orthorhombic CrVO$_{4}$, (110) surface plane, 4.6 Å thick film by GGA-PBE -> ionization energy 6.58 eV